DFT results

crystal, space group, system, method, remark, result
Ti5Si3, P63/mcm, 0.2 at% Ti above stoichiometry, r²SCAN + transition-state theory with r²SCAN vibrations, this method missed its lab check on diffusion in compounds; a lower path may exist; uses lower magnetic states in which it wasn't relaxed, Arrhenius activation energy at 300 °C of the net-transport (not tracer) diffusivity of Si (in the basal plane) 4.31 eV; log10 of the net-transport (not tracer) diffusivity of Si in cm²/s at 100 °C (in the basal plane) -61.1; log10 of the net-transport (not tracer) diffusivity of Si in cm²/s at 300 °C (in the basal plane) -40.8; log10 of the net-transport (not tracer) diffusivity of Si in cm²/s at 400 °C (in the basal plane) -35.2; prefactor of the net-transport (not tracer) diffusivity of Si (in the basal plane) 0.001 cm²/s; activation volume of the net-transport (not tracer) diffusivity of Si (in the basal plane) 0.77 atomic volumes
"Ir(111), with a quarter layer of O in fcc hollows (2×2)", -, "O atom (in OH; bonded to H, and to Ir of the surface) of reacted acetic acid (split into C2H3O (on Ir and O) and OH (on Ir)), coverage 0.98 per nm²", r²SCAN on r²SCAN+rVV10 geometries, other products may be lower, "Bader charge of O (ground state) -1.05 e; Bader charge of O (with the core hole, counting its charge) -0.77 e; adsorbate's gain of Bader electrons with the core hole (which overstates the charge transfer) 0.58"
organosilicate glass (SiCOH) with two methyl groups to three Si (modelled as Si27C18O45H54), -, "reaction Si-O + H2S → Si-SH + H-O of one molecule with one Si-O bond, at one 1.64 Å bond picked for a low product, with the attacked Si bonded to 3 O and 1 C, and the leaving O to 2 Si at an angle of 134° to the bond", rev-vdW-DF2 on r²SCAN+rVV10 geometries, the same calculation in r2SCAN+rVV10 missed its lab check on reaction energies; the glass is a bond-switching model; includes a lasting rearrangement of the glass, "reaction energy (from the free gas and the empty glass, negative if favourable) 0.17 eV"
the gas-phase reaction [AlH2(NEt2)]2 → 2 AlH2(NEt2), -, -, a collision-limit estimate on CCSD(T)//PBE0-D3(BJ), not checked against measurements, log10 of an upper bound on the high-pressure rate constant in s⁻¹ (200 °C) -4.9; log10 of an upper bound on the high-pressure rate constant in s⁻¹ (300 °C) -0.5; log10 of an upper bound on the high-pressure rate constant in s⁻¹ (400 °C) 2.6
GaAs, -, RTA solution of the Boltzmann transport equation at 300 K, PBEsol (partly with r²SCAN force constants) + Boltzmann transport (3- and 4-phonon and isotope scattering), -, phonon frequency (below which 10% of the heat is carried) 0.52 THz; phonon frequency (below which 50% of the heat is carried) 1.6 THz; phonon frequency (below which 90% of the heat is carried) 3.6 THz
Ge(001)-(2×1):H surface, -, "band of the bend of H bonded to two Ge (mixed with the bend of GeH bonded to two Ge; the higher in wavenumber of 2 such; one mode per cell) at the reacting site after the step H* + H* → H2(g) (with both atoms from the first of two neighbouring top atoms that aren't dimerised (GeH-H and GeH-H); each site atom also has an outer H), in-plane cell area of 2.6 nm²", r²SCAN+rVV10, the product may have lower forms, share of the named motion in the band 58 %
the reaction HCN* → CH* + N* on Al/Rh-terminated RhAl(110), -, -, r²SCAN+rVV10//rev-vdW-DF2, the same calculation in rev-vdW-DF2 missed its lab check, activation barrier from the adsorbed reactant 1.95 eV; energy of the transition state relative to the gas-phase reactant 0.39 eV
intermediate formed en route from RhCl(CO)2 and SiHCl3 to Rh(SiCl3)(CO)2 and HCl in the gas phase, -, "singlet, whose only reacting bonds are the old Rh-Cl and the new Rh-Si, off the path", ωB97X-D3(BJ), -, entropy at 298 K and 1 bar relative to the separated reactants -168.8 J/(mol K); Rh-H distance (additional bond between the two reactants) 1.57 Å; Rh-H Mayer bond order (additional bond between the two reactants) 0.79; total Hirshfeld charge on the first reactant's atoms 0.11 e
layered hexagonal (held flat) AlN with Mg on 8.33% of the cation sites and O on 8.33% of the anion sites, -, "stress-free, one quasi-random Al44Mg4N44O4 cell", DFT (r2SCAN), the same calculation in HSE06 missed its lab check, calculated band gap (counting any defect levels) 3.78 eV
β-ZrF4(100), -, "ligand transfer F* + AlCl(CH3)2 → Cl* + AlF(CH3)2, which hands Cl to a top Zr atom (originally bonded to 6 F; already with 1 Cl in place of as many F), 1.54 nm² cell", rev-vdW-DF2//r²SCAN+rVV10, r2SCAN+rVV10 missed its lab check on barriers; a higher saddle may lie on the way; a lower path may exist, "activation barrier (from the adsorbed state) 0.62 eV; transition-state energy (relative to the separated reactants) -0.82 eV; reverse barrier (from the adsorbed products) 0.49 eV; overall barrier (largest rise from any state to a later one, desorption included) 1.89 eV"
bare W(110) versus amorphous Si3N4 with 4.3 NH2 and 4.3 NH per nm², -, "initial uptake of (cyclopentadienyl)trimethoxohafnium with no inhibitor, precursor at 10 Pa", transition-state theory on optB88-vdW//r²SCAN+rVV10 (no better than guessing on published processes), "r2SCAN+rVV10 missed its lab check on sticking probabilities; first steps on ideal surfaces, not a film's selectivity; one patch of a glass that a learned potential made; the slab has a lower form; this approach missed its lab check on selectivity; uptake on W(110) may be too high", log10 of the uptake rate on W(110) over that on Si3N4 (150 °C) 3.2; log10 of the uptake rate on W(110) over that on Si3N4 (250 °C) 3.8; log10 of the uptake rate on W(110) over that on Si3N4 (350 °C) 4.5
Ga2O3 (amorphous), -, "Ga atom (bonded to 4 O; to 5 O without the defect; 3.93 Å from the defect) at an O vacancy (charge 0; the missing O was bonded to 3 Ga; nearest metals Ga at 1.6 Å, Ga at 1.6 Å, Ga at 1.9 Å, Ga at 3.4 Å and Ga at 3.5 Å)", DFT (r2SCAN), such values missed their lab check; a learned potential made the glass, quadrupole coupling C_Q of ⁷¹Ga -6.9 MHz; field-gradient asymmetry η 0.81
Si, -, "(Al_Si + C_i) complex, charge -1, Cs symmetry, local vibrational mode: the 2nd highest of 3", DFT (r2SCAN), -, share of the mode's kinetic energy (on the defect's C) 0.70; share of the mode's kinetic energy (on a Si 1.75 Å from the defect's C) 0.20; share of the mode's kinetic energy (on a Si 1.80 Å from the defect's C) 0.07; angle of the motion from a ⟨111⟩ direction (for the defect's C) 27 degrees
amorphous InGaZnO4, -, "O atom (bonded to 1 In, 1 Ga and 1 Zn; 2.89 Å from the defect) at interstitial H (charge -1; as H on metal; nearest metals Zn at 1.8 Å, In at 2.0 Å, Ga at 2.8 Å, Ga at 3.1 Å and In at 3.2 Å)", HSE06 on r²SCAN geometries, such values missed their lab check; a learned potential made the glass; usually not the lowest form at this charge, quadrupole coupling C_Q of ¹⁷O 4.37 MHz
gas-phase ion-pair formation e⁻ + NsBu2 → CH3CH2CH(CH3)NC(CH3)CH2CH3⁺ + H⁻ + e⁻, -, parent molecule: di-sec-butylaminyl radical, r²SCAN-D4//ωB97X-D3(BJ), not checked against measurements, thermochemical threshold energy at 0 K 8.36 eV
monoclinic HfO2, P21/c, "(Nb_Hf + V_O) complex, O sublattice position coordinated by 4 Hf atoms, mean separation 2.20 Å, total spin magnetization 0 μB (charge state +1), 1 μB (charge state 0)", hybrid DFT (HSE06), such energies were too low in their lab check, vertical emission energy if radiative (electron capture at charge +1) 1.01 eV; vertical photoionization energy (electron release from charge 0) 2.67 eV
"P42/nmc tetragonal HfO2, Mg on 6.25% of cation sites, compensating O vacancies on 3.12% of O sites", -, "no applied stress, one SQS realization with cell contents Hf30Mg2O62", r²SCAN+rVV10, "not checked against measurements; the tetragonal cell is distorted, and is tetragonal only on average", shortest edge of the pseudocubic cell 5.059 Å; middle edge of the pseudocubic cell 5.061 Å; longest edge of the pseudocubic cell 5.133 Å
2H-MoSe2 (space group P63/mmc) with P replacing 1.56% of the Se atoms (5.0×10²⁰ cm⁻³), -, "ordered uncharged dopants in a bulk layered crystal, r2SCAN+rVV10-optimized lattice of the undoped material, spin-orbit effects ignored", TASK on r²SCAN+rVV10 geometries, not checked against measurements, shift on doping of the lowest level into which the valence band edge splits -0.524 eV; spectral weight of the lowest level into which the valence band edge splits 9 %; shift on doping of the second-lowest level into which the valence band edge splits 0.096 eV; spectral weight of the second-lowest level into which the valence band edge splits 90 %
the reaction SiCl3I* → SiCl2I* + Cl* on Si-terminated HfSi(210) (axes b < c < a), -, -, r²SCAN+rVV10//rev-vdW-DF2, the same calculation in rev-vdW-DF2 missed its lab check; an adsorbate has partly split; it probably has a faster way to split; no saddle was found on the path, energy of the proposed path's top above the adsorbed reactant 0.00 eV
amorphous In-Ga oxide (In:Ga = 3:1), -, "In atom (bonded to 5 O; 2.80 Å from the defect) at interstitial H (charge -1; as a hydroxyl; nearest metals In at 2.6 Å, Ga at 2.6 Å, In at 2.8 Å, In at 2.8 Å and In at 3.1 Å)", DFT (r2SCAN), "not checked against measurements; a learned potential made the glass; it may ionize in a larger cell; metals trap two of the electrons, and in HSE06 such forms are almost never as stable as charge +1; includes a lasting rearrangement of the glass; without the cell's charged background, about 0.2 eV higher per unit of positive charge; with the core hole its sign may differ", initial-state In 1s binding-energy shift (relative to its element's mean in the defect-free film) -0.02 eV; initial-state In 1s binding-energy shift (relative to the same atom without the defect) 0.17 eV
wurtzite ZnO with 33.3% Mg on the cation sublattice, -, "(0001) epitaxial film, +1% biaxial strain, alloy modeled by one Zn32Mg16O48 SQS, polarization reversal of 48 formula units along the lowest path found without constraints", DFT (r2SCAN), not checked against measurements, switching barrier 52.1 meV per formula unit
freestanding (001)-oriented rutile TiO2 (P42/mnm) film 10 cation layers thick, -, "2×2 supercell, 4 HCl adsorbed on each surface per 84 Å² cell", r²SCAN+rVV10, not checked against measurements, "surface energy (mean of both faces, relative to the crystal and free HCl at 0 K) 0.29 J/m²; energy change from the bare film (per HCl taken up, negative if favorable) -1.811 eV"
"Ru(0001), with a full layer of H in fcc hollows", -, "I atom (in I3Si; bonded to Si; one of 3 alike) of reacted SiI4 (split into I3Si (on Ru) and I (on Ru)), coverage 0.99 per nm²", PBEsol ΔSCF on r²SCAN+rVV10 geometries, not checked against measurements; other products may be lower, "core-level I 3d5/2 binding-energy shift (relative to I bonded to Si in gaseous SiI4, after adding the adsorbate-free surface's work function) -2.23 eV"
oxidation by aqueous H2O2 of the Si–Si bond in silicon modeled as a SiH(SiH3)2–SiH3 cluster, -, "explicit solvation by 3 extra waters, 1 molar etchant, oxidation in more than one elementary step", ωB97M-V/SMD//B3LYP-D4, this method missed its lab check, gas-phase electronic part of the Gibbs energy barrier at 25 °C 72.1 kJ/mol; continuum solvation part of the Gibbs energy barrier at 25 °C 6.8 kJ/mol; zero-point part of the Gibbs energy barrier at 25 °C -2.0 kJ/mol; thermal enthalpy part of the Gibbs energy barrier at 25 °C -2.8 kJ/mol; entropic (-TΔS) part of the Gibbs energy barrier at 25 °C 58.1 kJ/mol
gas-phase reaction e + PBr3 → PBr2 + Br⁺ + 2e, -, -, PBE0-D3(BJ)//ωB97X-D3(BJ), not checked against measurements, thermochemical threshold energy at 0 K 14.32 eV
SnO⁺ + F + 2e⁻ channel in electron ionization of gaseous SnOF, -, -, PBE0-D3(BJ)//ωB97X-D3(BJ), not checked against measurements, thermochemical threshold energy at 0 K 12.50 eV
tetragonal ZrO2 (P42/nmc) whose cation sites are 3.12% La and 3.12% Y and whose O sites are 1.56% vacant for charge compensation, -, "no applied stress, one SQS realization with cell contents Zr30LaYO63", DFT (PBEsol), the same calculation in r2SCAN+rVV10 missed its lab check, energy relative to the polar Pca21 phase 1.9 meV per formula unit
α-Al2O3, -, Au_i, hybrid DFT (HSE06), a lower state may be missing; the carriers may be the host's own; a charge may not be stable; the guest may have taken a host atom's site; a further charge may be stable; this method missed its lab check, highest stable charge 5 e
N on O's site in amorphous In-Zn oxide (In:Zn = 1:2), -, "at an O site originally bonded to Zn at 1.88 Å, In at 2.03 Å, In at 2.05 Å", DFT (r2SCAN), "a learned potential made the glass; not checked against measurements, and a related check on crystals missed; a single hole may be bound too weakly; one site in one model", effective correlation energy U 0.29 eV
amorphous InGaZnO_x (In/Ga/Zn molar ratio 1/3/2), -, "O atom (of a hydroxyl; neighbours Zn at 2.01 Å (which has 4 O), Ga at 2.03 Å (4 O); H at 0.984 Å; 0.98 Å from the defect) at interstitial H (charge -1; as a hydroxyl; nearest metals Zn at 2.6 Å, Ga at 2.6 Å, Ga at 2.7 Å, In at 3.3 Å and In at 3.3 Å)", DFT (r2SCAN), "such values missed their lab check; a learned potential made the glass; metals trap two of the electrons, and in HSE06 such forms are almost never as stable as charge +1", quadrupole coupling C_Q of ¹⁷O -5.55 MHz; field-gradient asymmetry η 0.59
the aqueous equilibrium [Fe(H2O)6]³⁺ + C7H3NO4²⁻ ⇌ [Fe(C7H3NO4)(H2O)3]⁺ + 3 H2O, -, "ligand, in any protonation state: dipicolinate", PBE0-D3(BJ)/SMD//B3LYP-D4 with 12 explicit outer waters, the same calculation in ωB97M-V/SMD missed its lab check; the method's mean absolute error on like measurements is 2.2 log units; a structure keeps a stray imaginary mode, log10 of the binding constant at 25 °C 19.2
elementary step SiH2* + * → SiH* + H* on tetragonal MoSi2(112) with Si termination, -, -, rev-vdW-DF2, "this method missed its lab check; the surface itself rearranges; no saddle, as the path falls straight to the products", energy of the proposed path's top above the adsorbed reactant 0.59 eV